Calculated properties

a RuYB2(1 0 0) slab (#62) (Y-terminated, with 2 B beneath) was studied in DFT (r2SCAN), where its surface energy equals 2.35 J/m².
Within r²SCAN+U, a random solid solution of Ta2V0.5Fe0.5O6 (#136) is found to have an energy of formation of -2.95 eV per atom.
Within hybrid DFT (HSE06), a vacancy on the tellurium sublattice in NaKTe (#62) (remark: further charges may be stable) is found to have a transition level above valence band (+2/+1) of 1.18 eV, a transition level below conduction band (+2/+1) of 1.71 eV, a transition level above valence band (+1/0) of 2.07 eV and a transition level below conduction band (+1/0) of 0.83 eV.
a Cd2Sr5Sb5F(1 0 0) slab (#63) (Cd2Sr5Sb5F-terminated, with Cd2Sr5Sb5F beneath) was studied in r²SCAN+rVV10, where its tensile surface stress averaged over directions equals 0.4 N/m.
Within hybrid DFT (HSE06), S on N's site in Zn2GaO2N (Cmc21) is found to have a transition level above valence band (+1/0) of 2.61 eV and a transition level below conduction band (+1/0) of 0.03 eV.
a calcium indate(1 0 0) slab (#227) (terminated by half a layer of Ca, with 2 O beneath) was studied in DFT (r2SCAN), where its calculated gap at face equals 2.30 eV.
a ScY3O6(21-34) slab (#148) (YO-terminated, with YO and O beneath, from the bulk band edges) was studied in DFT (r2SCAN), where its electron affinity equals 0.34 eV.
Within DFT (r2SCAN), a GaZrPd2(1 1 1) slab (#225) (terminated by half a layer of Ga, with Pd beneath) is found to have a surface energy of 1.55 J/m².
Within DFT (r2SCAN), the (10-11) surface of Mg2Ga (P-62c) (ending in Mg over Mg and Ga and, on the other side, ending in Mg over Ga) is found to have a mean surface energy of 0.80 J/m² and a mean tensile surface stress averaged over directions of 0.7 N/m.
Silicon at the gallium position in orthorhombic perovskite GaYO3 was studied in DD-RSH-CAM, where its transition level above valence band (+1/0) equals 6.98 eV and its transition level below conduction band (+1/0) equals 0.02 eV.
Within r²SCAN+U, a random alloy of YV0.625Al0.375O3 (Pnma) is found to have a volume of 10.9 Å³ per atom.
Within hybrid DFT (HSE06), lanthanum at the mercury position in ordered Hg0.125Cd0.875Te (#216) is found to have a transition level above valence band (+1/0) of 1.28 eV and a transition level below conduction band (+1/0) of 0.00 eV.